r2SCAN+rVV10 run on bare Cu(111), C atom (in C6H15InN; bonded to 2 H and 2 C) of reacted (3-dimethylaminopropyl)dimethylindium (split into C6H15InN (on Cu) and CH3 (on Cu)), coverage 1.14 per nm² (remark: other products may be lower) finished: shortest bond length C-H = 1.10 Å, longest bond length C-H = 1.11 Å, shortest bond length C-C = 1.51 Å, longest bond length C-C = 1.52 Å, height above the adsorbate-free surface's top heavy atom = 3.0 Å
optB88-vdW//rev-vdW-DF2 run on ring-closed C(C(CH₃)₂)CH(O)CHC(CH₂)CHCH adsorbed on ruthenium (0001) (remark: the same calculation in rev-vdW-DF2 missed its lab check) finished: formation energy (against CH4(g), H2O(g) and H2(g)) = 7.34 eV
a collision-limit estimate on r2SCAN-D4//PBE0-D3(BJ) run on the gas-phase reaction In(tBu)3 → In(tBu)2 + tBu (remark: not checked against measurements) finished: log10 of an upper bound on the high-pressure rate constant in s⁻¹ (200 °C) = 2.7, log10 of an upper bound on the high-pressure rate constant in s⁻¹ (300 °C) = 5.9, log10 of an upper bound on the high-pressure rate constant in s⁻¹ (400 °C) = 8.1
transition-state theory on r2SCAN+rVV10 run on methylated amorphous SiO₂ with 2.8 Si-CH₃/nm² and 1.4 OH/nm² (model of SiOCH), (dimethylamino)dimethyl(octyl)silane adsorbed, A = 2.90 nm² per cell (remark: not checked against measurements; one patch of a glass that a learned potential made; the slab may have a lower form) finished: Arrhenius activation energy of molecular desorption (250 °C) = 1.02 eV, log10 of the prefactor of molecular desorption in s⁻¹ (250 °C) = 20.9, log10 of the rate constant of molecular desorption in s⁻¹ (150 °C) = 8.7, log10 of the rate constant of molecular desorption in s⁻¹ (250 °C) = 11.1, log10 of the rate constant of molecular desorption in s⁻¹ (350 °C) = 12.6
LAK on r2SCAN geometries run on amorphous InGaO_x (In/Ga = 1/1), O atom (bonded to 2 In and 1 Ga; 3.98 Å from the defect) at interstitial H (charge -1; as H on metal; nearest metals Ga at 1.6 Å, Ga at 2.5 Å, Ga at 2.5 Å, In at 2.9 Å and Ga at 3.2 Å) (remark: such values missed their lab check; a learned potential made the glass; usually not the lowest form at this charge) finished: quadrupole coupling C_Q of ¹⁷O = 5.46 MHz
rev-vdW-DF2 run on otherwise H-covered Si(110), band of the rock of CH3 bonded to Si (mixed with the wag of SiH2 bonded to C and Si; Si-C stretch of CH3 bonded to Si; the lower in wavenumber of 2 such; one mode per cell) at the reacting site before the step SiH2CH3* → SiH* + CH4(g) (at two bonded surface atoms (Si-SiH2CH3 and Si-H)), 1.3 nm² cell finished: harmonic wavenumber = 654 cm-1
a mean-field microkinetic model on RPBE//rev-vdW-DF2 (worse than guessing on published processes) run on ABC-type thermal ALD of Ir on Ir(111) (A = Ir(acac)3, B = O₂, C = CH₃OH), doses: 10 Pa for 2 s then 100 Pa for 10 s then 100 Pa for 10 s, with 5 s purges, acac: acetylacetonate (remark: this model missed its lab check; the model has no sink for the precursor's carbon, so any that stays limits growth; etching; that may be false, as this functional puts deposition too far uphill; etching may be this functional's error) finished: net Ir growth per cycle (100 °C) = -40 atoms/nm², net Ir growth per cycle (200 °C) = -1300 atoms/nm², net Ir growth per cycle (300 °C) = -12000 atoms/nm², net Ir growth per cycle (400 °C) = -49000 atoms/nm²
PBE0-D3(BJ)//ωB97X-D3(BJ) run on gas-phase ion-pair formation e⁻ + AlCl3(thf) → AlCl3⁻ + THF⁺ + e⁻, thf: tetrahydrofuran (remark: not checked against measurements) finished: thermochemical threshold energy at 0 K = 9.16 eV
r2SCAN run on am-Ga₂O₃, O atom (bonded to 3 Ga; 2.70 Å from the defect) at an O vacancy holding two H (charge 0; as two H on metals; the missing O was bonded to 4 Ga; nearest metals Ga at 1.8 Å, Ga at 2.1 Å, Ga at 2.2 Å, Ga at 2.3 Å and Ga at 3.2 Å) (remark: not checked against measurements; a learned potential made the glass; with the core hole its sign may differ) finished: initial-state O 1s binding-energy shift (relative to its element's mean in the defect-free film) = 0.22 eV, initial-state O 1s binding-energy shift (relative to the same atom without the defect) = -0.20 eV
rev-vdW-DF2 run on reaction hfac* → CF3C(O)CC(CF3)O* + H* on Al-terminated θ-CuAl2(001), hfac: hexafluoroacetylacetonate (remark: this method missed its lab check; the surface itself rearranges; the saddle has no imaginary mode on a rigid slab; a much lower path may exist) finished: activation barrier from the adsorbed reactant = 2.13 eV
PBE0-D3(BJ) run on gaseous TaF5(C2H4) finished: shortest Ta-F distance (centre to ligand) = 1.834 Å, longest Ta-F distance (centre to ligand) = 1.878 Å, Ta-C distance (centre to ligand) = 2.863 Å, intrinsic atomic orbital charge on the central Ta = 2.22 e, Bader charge on the central Ta = 3.23 e
RPBE//rev-vdW-DF2 run on the reaction CH2NCH* → CH2NC* + H* on Mo/N-terminated β-Mo2N(001) (remark: the program warned about an electronic state) finished: activation barrier from the adsorbed reactant = 0.59 eV
HSE06-D3(BJ)//r2SCAN+rVV10 run on clean GaAs(001) β2(2×4), reaction GaCl3(g) → GaCl2* + Cl* (dissociative adsorption; GaCl2 goes to the Ga atom and Cl to the As atom) at a threefold atom at the trench's edge and the dimer atom that it bears (bare Ga and bare As), A = 2.55 nm² per surface cell (remark: r2SCAN+rVV10 missed its lab check on barriers; one fragment hasn't reached its own site) finished: activation barrier (from the adsorbed state) = 1.87 eV, transition-state energy (relative to the separated reactants) = 0.01 eV
r2SCAN+rVV10 run on SiCl₄ on bare alpha-Al₂O₃(1-102), undissociated, 0.82 molecules/nm² (remark: not checked against measurements; a bond of the surface opens) finished: adsorption energy (negative if bound) = -1.97 eV
LAK with a full core hole on r2SCAN geometries run on In-Ga-Zn oxide (amorphous, 1:3:6 metal atomic ratio), O atom (neighbours Ga at 1.84 Å (which has 4 O), Ga at 1.88 Å (4 O), Zn at 1.98 Å (4 O); 3.63 Å from the defect) at an O vacancy (charge 0; the missing O was bonded to 2 Ga and 1 Zn; nearest metals Ga at 1.3 Å, Ga at 1.3 Å, Zn at 3.0 Å, Zn at 3.0 Å and Zn at 3.5 Å), 1 eV line broadening, absolute energy scale set by the measured peak of ZnO (remark: such values missed their lab check; a learned potential made the glass; includes a lasting rearrangement of the glass) finished: onset of the O K-edge absorption (where the cross-section reaches 0.25 Mb) = 532.63 eV, centroid of the O K-edge absorption (over 528 to 548 eV) = 538.72 eV, peak energy of the O K-edge absorption (1st of 3 peaks) = 534.7 eV, peak energy of the O K-edge absorption (2nd of 3 peaks) = 537.5 eV, peak energy of the O K-edge absorption (3rd of 3 peaks) = 546.2 eV
r2SCAN+rVV10 run on GaN (wurtzite), Lu content 41.7% of cation sites, 0 GPa, one Ga₂₈Lu₂₀N₄₈ quasirandom supercell, spatially uniform +P to −P switching through P6_3/mmc finished: mean travel of the anions relative to the cations = 1.157 Å, effective charge of an anion over its travel = -3.04 e